DFT results

- ScHf₃Al₈ [P3m1, #156], neutral Sc-on-Hf antisite defect (next to 12 Al, 3 Hf and 1 Sc), 36-atom cell, from the pure elements: MS-PBEl (remark: doubtful: it includes the strain energy of another functional's geometry) formation energy 0.07 eV
- HfZr₃S₈ [P2/m, #10], 2D sheet, 1 layer: r²SCAN+D3(BJ) hole mass (harmonic mean over directions) 0.277 m_e
- Zr2WMoS8 [Pmm2], Se substituting for S (next to 2 Mo and 1 Zr), 1 in 16: LDA (remark: doubtful: it includes the strain energy of another functional's geometry) substitution energy 0.66 eV
- MnRhCoGa [F-43m]: MACE-MPA-0 (machine-learned potential) shear modulus (Hill average) 79.50 GPa, Young's modulus (Hill average) 208.4 GPa, elastic constant C11 239.3 GPa, elastic constant C12 155.5 GPa, elastic constant C44 121.9 GPa, Poisson's ratio (Hill average) 0.311
- La3Cu4P4 [Immm], neutral La vacancy (14-fold site), 33-atom cell, from the pure elements: r²SCAN+D3(BJ)-ATM (remark: doubtful: it includes the strain energy of another functional's geometry) formation energy 3.36 eV
- Ga₃As₂Sb [P4̄m2, #115], Te-for-Sb substitution, 1 in 4: r2SCAN lattice constant a 4.147 Å, lattice constant c 17.55 Å, mean distance from the doped site to its 4 nearest neighbours 2.717 Å, change in volume per atom 1.670 %
- hafnia(100) surface [C2/m, #12], 7.7 Å film: OFR2 electron affinity 2.80 eV; vs expt.: HfO2 (phase not stated): electron affinity 2.5 eV
- BaNbP₂O₈ [C2/m, #12], neutral vacant O site (site 1 of 3), 36-atom cell: r2SCAN mean outward shift of the defect site's first shell of neighbours -0.470 Å, largest shift of a host atom 0.495 Å
- Ga₆PAs₃Sb₂ [C2, #5], Si-for-Ga substitution (next to 2 As, 1 P and 1 Sb), 1 in 24: r2SCAN (remark: doubtful) substitution energy 1.33 eV
- W₂MoAl₃N₆ [P3m1, #156], In-for-Mo substitution, 1 in 4: r2SCAN (remark: doubtful: the cells may differ in a second way, such as a distortion that only some of them made, so their differences needn't come from the stated change) density of states within about 0.4 eV of the Fermi level 0.288 states/eV per atom, spin polarisation near the Fermi level -6.84 %, net spin moment of the cell 3.691 μB, largest spin moment on one atom 0.409 μB
- MgYAl₄ [Immm, #71]: PBEsol density of states within about 0.2 eV of the Fermi level 0.368 states/eV per atom, shear modulus (Hill average) 50.46 GPa, Young's modulus (Hill average) 121.5 GPa, Poisson's ratio (Hill average) 0.204, longitudinal speed of sound in a polycrystal 6.568 km/s, transverse speed of sound in a polycrystal 4.006 km/s
- Ag2HfCl6, Zn substituting for Ag in a sheet, 1 in 8: BEEF-vdW net spin moment of the cell 1 μB, largest spin moment on one atom 0.171 μB